Calculated properties

Formula & Symmetry & Case & Functional & Remark & Result \\
\hline
cubic TiCo₄Ga & F-43m & - & mBEEF & doubtful & volume 12 Å³/atom \\
tetragonal Ta₃VMo₂ & P4/mmm & - & HISS+SOC & - & volume 16 Å³/atom \\
orthorhombic TaZrCN & Pmm2 & - & r2SCAN+D3(BJ)-ATM+SOC & - & formation energy -1.2 eV/atom \\
tetragonal LaPdGe₂Sn & I4mm & - & PET-OMat-S (machine-learned potential) & - & bulk modulus 78 GPa \\
hexagonal Nb₄B₂SnTe & P-6m2 & +1.2% [11-20] uniaxial strain & HSE06 & - & volume 16 Å³/atom \\
Cs2SrCdCl6 & Fm-3m & - & HSE06 & - & formation energy -2.0 eV/atom \\
orthorhombic W₂CoPt & Pmm2 & - & r2SCAN & - & formation energy 0.0 eV/atom \\
hexagonal Nb₄B₂SnS & P-6m2 & - & PET-OMat-S (machine-learned potential) & - & formation energy -0.7 eV/atom \\
monoclinic In₂Al₃GaAs₄P₂ & Cm & at p = 4 GPa & HSE06 & - & theoretical smallest direct gap 1.561 eV \\
Ti2CuAg3 & P-6m2 & +1.5% biaxial strain in the (11-20) plane, other dimensions held & SevenNet-l3i5 (machine-learned potential) & without LO-TO splitting & highest zone-center phonon frequency 194 cm-1 \\
hexagonal LaGdCo₆B₄ & P6/mmm & - & r2SCAN & doubtful & elastic Debye temperature 565.5 K \\
layered perovskite NaLaTiO₄ & - & - & SOGGA11 & - & theoretical smallest direct gap 2.693 eV \\
tetragonal K₂Li₂SeTe & P4mm & - & TPSSh & - & theoretical smallest direct gap 3.244 eV \\
HfGeSi2O8 & Immm & - & r2SCAN & - & density 6.422 g/cm³; mean distance to the nearest neighbour 1.824 Å; lattice constant a 5.758 Å; lattice constant b 6.151 Å; lattice constant c 6.356 Å; mean distance from the Hf site to its 6 nearest neighbours 2.026 Å \\
cubic Ag₇Cu & Fm-3m & - & PBEsol & without LO-TO splitting & highest zone-center phonon frequency 197 cm-1 \\
monoclinic Au₄H₄Se₃S & Cm & - & HSE06+D3(BJ) & - & hole mass (harmonic mean over directions) 0.358 m_e; shear modulus (Hill average) 4.23 GPa; Young's modulus (Hill average) 11.96 GPa; highest zone-centre vibration of the computed cell 2551 cm⁻¹; Poisson's ratio (Hill average) 0.413 \\
NaLi2O9 & Imm2 & - & rev-vdW-DF2 & - & theoretical band gap 0.0 eV \\
hexagonal V₄GaC₂P & P-6m2 & - & HSE06 & - & formation energy -0.8 eV/atom \\
orthorhombic ordered CdS₀.₂₅Te₀.₇₅ & Amm2 & - & PET-OMat-S (machine-learned potential) & - & lowest optical phonon at the zone centre (negative if imaginary) 24.07 cm⁻¹ \\
orthorhombic BaO₃ & Aea2 & - & vdW-DF3-opt2 & - & mean electron effective mass 1.37 m_e \\
monoclinic In₃Al₂AsN₂P₂ & Cm & - & r2SCAN & - & formation energy -0.4 eV/atom \\
thortveitite-type In₂Si₂O₇ & - & - & HSE06+BSE & - & refractive index at 589 nm with excitons 1.867 \\
tetragonal CaMg₂Cu₃ & P4/mmm & - & HSE06 & - & formation energy 0.0 eV/atom \\
tetragonal V₂Mn₃Al & P4/mmm & - & PET-OMat-S (machine-learned potential) & - & shear modulus (Hill average) 97.09 GPa; Young's modulus (Hill average) 238.3 GPa; elastic constant C11 288.4 GPa; elastic constant C12 64.80 GPa; elastic constant C13 75.69 GPa; elastic constant C33 301.2 GPa \\
orthorhombic Ta₂Al₃Pb & Fmmm & - & PET-MAD-S 1.6 (machine-learned potential) & - & formation energy 0.1 eV/atom \\
tetragonal ScZrIr₂ & P4/mmm & - & MACE-MPA-0 (machine-learned potential) & doubtful: it relaxed to a cell whose proportions differ from the given one's by over 8% & shear modulus (Hill average) 35.16 GPa; Young's modulus (Hill average) 98.27 GPa; elastic constant C11 175.2 GPa; elastic constant C12 137.7 GPa; elastic constant C13 164.3 GPa; elastic constant C33 199.9 GPa \\
WAl2 & Cmcm & at 6 GPa & r2SCAN & - & density of states within about 0.2 eV of the Fermi level 0.240 states/eV per atom \\
monoclinic AgAuTe₂ & C2/m & - & HISS & doubtful: it relaxed to a cell whose proportions differ from the given one's by over 8%; without LO-TO splitting & highest zone-center phonon frequency 185 cm-1 \\
monoclinic HfTiSe₂Te₂ & P2/m & -1% [010] uniaxial strain & PBEsol+DMFT & - & theoretical band gap 0.0 eV \\
rhombohedral NaNbS₃ & R-3 & - & SevenNet-0+D3(BJ) (machine-learned potential) & - & formation energy -1.0 eV/atom \\
chalcopyrite MgSnP₂ & - & - & r2SCAN & - & density 3.412 g/cm³; mean distance to the nearest neighbour 2.525 Å; lattice constant a 5.893 Å; lattice constant c 11.49 Å; mean distance from Sn to its 4 nearest neighbours 2.519 Å \\
tetragonal MgY₂Li & P4mm & - & r2SCAN & - & formation energy 0.0 eV/atom \\